Computed values

According to r2SCAN+U, RaCuOsO5 (C2/c) has a number of 3d electrons per copper atom in filled states of 9.6, a centre of gravity of the occupied Cu 3d states with respect to the Fermi energy of -2.30 eV, a number of 5d electrons per osmium atom in filled states of 5.0, a centre of gravity of the occupied Os 5d states with respect to the Fermi energy of -5.95 eV, a number of 2p electrons per oxygen atom in filled states of 5.0 and a centre of gravity of the occupied O 2p states with respect to the Fermi energy of -4.10 eV.
At the DFT (r2SCAN) level, Au1 Ge1 S3 Sc1 (Cmcm, No. 63) shows a number of 3p electrons per sulfur atom in filled states of 4.7 and a normalized first moment of the occupied S 3p projected density of states about the VBM of -3.23 eV.
According to r2SCAN+U, NiCr2Ti3(PO4)6 (P1) has a number of 3p electrons per phosphorus atom in filled states of 1.0, a normalized first moment of the occupied P 3p projected density of states about the VBM of -7.67 eV, a number of 2p electrons per oxygen atom in filled states of 5.0 and a normalized first moment of the occupied O 2p projected density of states about the VBM of -5.46 eV.
At the DFT (r2SCAN) level, EuLu2F8 (C2/m) shows a number of 5d electrons per europium atom in filled states of 0.6, a normalized first moment of the occupied Eu 5d projected density of states about the VBM of -8.42 eV, a number of 4f electrons per europium atom in filled states of 7.0, a normalized first moment of the occupied Eu 4f projected density of states about the VBM of -0.04 eV, a number of 5d electrons per lutetium atom in filled states of 0.9 and a normalized first moment of the occupied Lu 5d projected density of states about the VBM of -8.77 eV.
According to DFT (r2SCAN), Ga3 Ir1 Ru2 Zr3 (P-62m, No. 189) has a number of 4d electrons per zirconium atom in filled states of 2.9, a centre of gravity of the occupied Zr 4d states with respect to the Fermi energy of -2.36 eV, a number of 4d electrons per ruthenium atom in filled states of 7.4, a centre of gravity of the occupied Ru 4d states with respect to the Fermi energy of -2.33 eV, a number of 5d electrons per iridium atom in filled states of 8.0 and a centre of gravity of the occupied Ir 5d states with respect to the Fermi energy of -2.92 eV.
According to DFT (r2SCAN), I1 O7 P1 Pb2 (P2_1/c, No. 14) has a number of 5p electrons per iodine atom in filled states of 2.2, a normalized first moment of the occupied I 5p projected density of states about the VBM of -5.25 eV, a number of 2p electrons per oxygen atom in filled states of 5.0 and a normalized first moment of the occupied O 2p projected density of states about the VBM of -2.61 eV.
According to DFT (r2SCAN), Sc3Ga4Al2 (C2/m) has a number of 3p electrons per aluminum atom in filled states of 2.2 and a centre of gravity of the occupied Al 3p states with respect to the Fermi energy of -3.72 eV.
At the DFT (r2SCAN) level, Ga4 Ru4 Sr3 (I-43m, No. 217) shows a number of 4d electrons per ruthenium atom in filled states of 7.5, a centre of gravity of the occupied Ru 4d states with respect to the Fermi energy of -1.93 eV, a number of 4s electrons per gallium atom in filled states of 1.4, a centre of gravity of the occupied Ga 4s states with respect to the Fermi energy of -6.29 eV, a number of 4p electrons per gallium atom in filled states of 2.3 and a centre of gravity of the occupied Ga 4p states with respect to the Fermi energy of -2.10 eV.
According to DFT (r2SCAN), C1 N1 P2 Ti4 (P-3m1, No. 164) has a number of 3d electrons per titanium atom in filled states of 2.8, a centre of gravity of the occupied Ti 3d states with respect to the Fermi energy of -2.77 eV, a number of 2p electrons per carbon atom in filled states of 3.4, a centre of gravity of the occupied C 2p states with respect to the Fermi energy of -3.24 eV, a number of 3p electrons per phosphorus atom in filled states of 3.8 and a centre of gravity of the occupied P 3p states with respect to the Fermi energy of -3.45 eV.
According to DFT (r2SCAN), Hf6 Ru1 Si2 (P-62m, No. 189) has a number of 5d electrons per hafnium atom in filled states of 3.0, a centre of gravity of the occupied Hf 5d states with respect to the Fermi energy of -1.96 eV, a number of 4d electrons per ruthenium atom in filled states of 7.4, a centre of gravity of the occupied Ru 4d states with respect to the Fermi energy of -2.90 eV, a number of 3p electrons per silicon atom in filled states of 3.0 and a centre of gravity of the occupied Si 3p states with respect to the Fermi energy of -2.96 eV.
At the DFT (r2SCAN) level, Y3Co2In3 (Amm2) shows a number of 5p electrons per indium atom in filled states of 2.3 and a centre of gravity of the occupied In 5p states with respect to the Fermi energy of -2.25 eV.
At the DFT (r2SCAN) level, CrB-type ThIr shows a number of 6d electrons per thorium atom in filled states of 2.7, a centre of gravity of the occupied Th 6d states with respect to the Fermi energy of -2.93 eV, a number of 5f electrons per thorium atom in filled states of 0.6, a centre of gravity of the occupied Th 5f states with respect to the Fermi energy of -2.20 eV, a number of 5d electrons per iridium atom in filled states of 7.9 and a centre of gravity of the occupied Ir 5d states with respect to the Fermi energy of -2.85 eV.
At the DFT (r2SCAN) level, CrNi7 (P4/mmm) shows a number of 3d electrons per chromium atom in filled states of 5.1, a centre of gravity of the occupied Cr 3d states with respect to the Fermi energy of -2.66 eV, a number of 3d electrons per nickel atom in filled states of 8.8 and a centre of gravity of the occupied Ni 3d states with respect to the Fermi energy of -2.28 eV.
At the DFT (r2SCAN) level, Pt2 Rh1 Y3 Zn3 (P-62m, No. 189) shows a number of 4d electrons per yttrium atom in filled states of 2.2, a centre of gravity of the occupied Y 4d states with respect to the Fermi energy of -2.83 eV, a number of 4d electrons per rhodium atom in filled states of 8.7, a centre of gravity of the occupied Rh 4d states with respect to the Fermi energy of -2.37 eV, a number of 5d electrons per platinum atom in filled states of 9.1 and a centre of gravity of the occupied Pt 5d states with respect to the Fermi energy of -3.65 eV.
At the DFT (r2SCAN) level, Cl4 Li2 Zn1 (Pnma, No. 62) shows a number of 3d electrons per zinc atom in filled states of 10, a normalized first moment of the occupied Zn 3d projected density of states about the VBM of -4.82 eV, a number of 3p electrons per chlorine atom in filled states of 5.7 and a normalized first moment of the occupied Cl 3p projected density of states about the VBM of -1.34 eV.
According to DFT (r2SCAN), Y2Mo3O12 (Pba2) has a number of 4d electrons per yttrium atom in filled states of 1.1, a normalized first moment of the occupied Y 4d projected density of states about the VBM of -2.78 eV, a number of 4d electrons per molybdenum atom in filled states of 3.4, a normalized first moment of the occupied Mo 4d projected density of states about the VBM of -3.60 eV, a number of 2p electrons per oxygen atom in filled states of 4.8 and a normalized first moment of the occupied O 2p projected density of states about the VBM of -1.90 eV.